Computed values

| Crystal | Case | Method | Remark | Result |
|---|---|---|---|---|
| bare rutile TiO₂(110) | ordered monolayer of the carboxylic acid C5H10O2 (R-COOH → RCOO* + H*, R = butyl, H* on a surface anion) | r2SCAN+rVV10 on rev-vdW-DF2 geometries | not checked against measurements; sensitive to the slab's thickness; a small difference, which magnifies errors; at one density or more, protons moved, so the layer isn't quite the equation's product | reaction energy per additional molecule as coverage goes from 2.61 to 3.49 nm⁻² (negative if favourable) -1.4 eV |
| bare α-Al2O3(0001) | ordered monolayer of the carboxylic acid C8H8O2 (R-COOH → RCOO* + H*, R = benzyl, H* on a surface anion) | rev-vdW-DF2 | not checked against measurements; a small difference, which magnifies errors; at one density or more, includes a rearrangement of the surface | reaction energy per additional molecule as coverage goes from 3.41 to 5.11 nm⁻² (negative if favourable) -2.4 eV |
| clean AlN(101̄0) | ordered monolayer of the carboxylic acid C13H26O2 (R-COOH → RCOO* + H*, R = dodecyl, H* on a surface anion) | r2SCAN+rVV10 on rev-vdW-DF2 geometries | not checked against measurements; a small difference, which magnifies errors | reaction energy per additional molecule as coverage goes from 2.59 to 3.24 nm⁻² (negative if favourable) -6.0 eV; reaction energy per additional molecule as coverage goes from 3.24 to 4.32 nm⁻² (negative if favourable) -3.2 eV |
| bare rutile SnO₂(110) | ordered monolayer of the amine C12H27N (R-NH2 → RNH2*, R = dodecyl) | BEEF-vdW on rev-vdW-DF2 geometries | not checked against measurements; sensitive to the slab's thickness; a small difference, which magnifies errors; at one density or more, not every molecule is bonded to the surface | reaction energy per additional molecule as coverage goes from 3.11 to 4.66 nm⁻² (negative if favourable) -1.0 eV |
| bare Ta(110) | ordered monolayer of the thiol C11H25NS (R-SH → RS* + ½ H2, R = 11-aminoundecyl) | optB88-vdW on rev-vdW-DF2 geometries | not checked against measurements; a small difference, which magnifies errors | reaction energy per additional molecule as coverage goes from 3.72 to 4.35 nm⁻² (negative if favourable) -3.7 eV; reaction energy per additional molecule as coverage goes from 4.35 to 5.21 nm⁻² (negative if favourable) -3.4 eV |
| bare Pt(111) surface | ordered monolayer of the sulfonic acid C4H10O3S (R-SO3H → RSO3* + ½ H2, R = butyl) | optB88-vdW on rev-vdW-DF2 geometries | not checked against measurements; a small difference, which magnifies errors; at one density or more, includes a rearrangement of the surface | reaction energy per additional molecule as coverage goes from 3.75 to 4.28 nm⁻² (negative if favourable) -1.8 eV; reaction energy per additional molecule as coverage goes from 4.28 to 5.00 nm⁻² (negative if favourable) -0.4 eV |
| bare Cu(110) surface | ordered monolayer of the thiol C10H5F17S (R-SH → RS* + ½ H2, R = 1H,1H,2H,2H-perfluorodecyl) | optB88-vdW on rev-vdW-DF2 geometries | not checked against measurements; without the metal adatoms that real thiolates bind; a thicker slab binds a little more weakly; a small difference, which magnifies errors | reaction energy per additional molecule as coverage goes from 2.79 to 3.19 nm⁻² (negative if favourable) -2.5 eV; reaction energy per additional molecule as coverage goes from 3.19 to 3.72 nm⁻² (negative if favourable) -2.5 eV |